| crystal | system | theory | remark | initial-state O 1s core-level binding energy shift relative to the O average in the defect-free film [eV] | initial-state O 1s core-level shift (CLS) from the same atom's binding energy in the pristine structure [eV] |
|---|---|---|---|---|---|
| a-InGaZnO4 obtained at a quenching rate of 3 K ps⁻¹ | O atom (bonded to 2 In and 1 Zn; 3.28 Å from the defect) at an O vacancy holding one H (charge -1; as H on metal; the missing O was bonded to 1 In, 1 Ga and 2 Zn; nearest metals Ga at 1.7 Å, Zn at 1.9 Å, In at 2.4 Å, Zn at 2.5 Å and Ga at 3.5 Å) | r²SCAN | not checked against measurements; a learned potential made the glass; it may ionize in a larger cell; metals trap two of the electrons, and in HSE06 such forms are almost never as stable as charge +1; without the cell's charged background, about 0.2 eV higher per unit of positive charge; with the core hole its sign may differ | -0.48 | -0.04 |